Calculations on a Va_As center in chalcopyrite BeSnAs2 with r2SCAN with HSE06 band edges yield an emission FWHM at room temperature for hole capture in charge state -1 of 0.22 eV.

With HSE06, we obtain for the (0001) surface of KPt2S3 (R-3m) (ending in K over 3 S, from the bulk band edges) an ionization potential (IP) of 3.79 eV.

Calculations on F on O's site next to interstitial O in alpha-Al2O3 (R-3c) with r2SCAN (remark: the host may rearrange around F_O–O_i(+1); F_O–O_i(0) has rearranged away from the named sites) yield a metastable (+/0) donor level above the valence band of 2.20 eV.

With r2SCAN, we obtain for the (0001) surface of CaSc3Rh4 (R-3m) (ending in half a plane of Ca over Rh) a surface energy of 1.43 J m⁻².

Calculations on the (1 0 1) face of Rb2BiMoO4(PO4) (Ibca) (half a plane of O termination above O, half a plane of O and Rb, from the bulk band edges) with r2SCAN yield an ionization potential (IP) of 6.71 eV.

With r2SCAN with HSE06 band edges, we obtain for a Mg_Ga center in α-GaPO4 (P3121) (remark: further charges may be stable) a ZPL energy for electron capture by the 0 charge state of 4.44 eV, a relaxation energy for electron capture in charge state 0 of 1.43 eV, a ⟨ħω⟩ (e⁻ capture, initial q = 0) of 87 meV, a lower bound on the HR factor for electron capture at charge 0 of 16.3, a classical CC-diagram barrier to nonradiative electron trapping by a defect of charge 0 of 1.59 eV and an emission maximum assuming radiative electron capture by a center of charge 0 of 3.02 eV.

Calculations on AgCr2Te4 (1 1 0) (Fd-3m) (half a plane of Cr termination above Te) with r2SCAN+rVV10 yield a surface energy of 0.79 J m⁻².

With r2SCAN, we obtain for NaYbS2 (10-14) (R-3m) (S termination above NaYb) a workfunction of 5.21 eV.

With r2SCAN, we obtain for La3Mn4Sn4 (0 0 1) (Immm) (half a plane of La termination above 2 Mn) a workfunction of 2.73 eV.

Calculations on Tl2Sn2S3 (1 0 0) (C2/c) (half a plane of S termination above TlSn) with r2SCAN+rVV10 yield a calculated surface band gap of 0.82 eV.

With r2SCAN, we obtain for a neutral Va_Nb center in sulvanite Cu3NbSe4 (Nb-rich limit) a formation energy E_f of 5.53 eV.

With r2SCAN with HSE06 band edges, we obtain for a Si_Al center in Al2SiO5 (Pnnm) (Wyckoff site 4g, x = 0.13, y = 0.36, z = 0, growth conditions minimizing the defect's E_form) (remark: further charges may be stable) a formation energy with the Fermi level at midgap of 0.10 eV.

Calculations on L12 TiCo3 (1 1 0) (TiCo termination above 2 Co) with r2SCAN yield a workfunction of 3.72 eV.

With HSE06, we obtain for Ca2WO5 (0 0 1) (C2) (O termination above Ca, from the bulk band edges) an electron affinity χ of 1.14 eV.

Calculations on Ba3CdTa2O9 (10-10) (P-3m1) (half a plane of BaCdO termination above 2 O, from the bulk band edges) with r2SCAN yield an ionization potential (IP) of 5.13 eV.

With HSE06, we obtain for H_i-Sb_Ge in rutile GeO2 (remark: shallow levels aren't counted) an only thermodynamically stable charge state of 2 e.

With r2SCAN+rVV10 with HSE06 band edges, we obtain for a F_i center in BiF5 (I4/m) (in equilibrium with the competing phases the host would decompose into) a formation energy with the Fermi level at midgap of 1.32 eV.

Calculations on La6As3PS2 (1 0 0) (C2/m) (La2AsS termination above La2AsP) with r2SCAN+rVV10 yield a surface energy of 0.76 J m⁻².

Calculations on an As_P center in CdSnAsP (I212121) (optimal growth conditions for forming the defect) with r2SCAN+rVV10 with HSE06 band edges yield a formation energy at the VBM for charge state 0 of -0.02 eV.

With r2SCAN+U, we obtain for a neutral Va_Ni center in hexagonal SrNiO3 (P63/mmc) (Ni-rich limit) (remark: Another defect let the crystal relax to a form that is 13 meV per atom lower, so the crystal is unstable at 0 K, and these numbers are for the undistorted form) a net magnetic moment change Δμ of 0.0 μB.

With r2SCAN+rVV10 with HSE06 band edges, we obtain for a Va_H center in C15H10CdO6 (P2/c) (Wyckoff 4g, x = 0.47, y = 0.07, z = 0.1, equilibrium with the decomposition phases) a formation energy with the Fermi level at midgap of 2.16 eV.

With r2SCAN+rVV10, we obtain for BiAsTe3 (1 0 -1) (P21/m) (2 Te termination above As) an isotropic part of the surface stress tensor (positive for tension) of 0.1 N/m.

With r2SCAN, we obtain for YCo2RhSi2 (0 1 0) (Imma) (Si termination above 2 Co) a workfunction of 4.77 eV.

Calculations on SrAg2SiSe2S2 (1 0 -1) (C2) (Se termination above S, from the bulk band edges) with r2SCAN yield an electron affinity χ of 4.01 eV.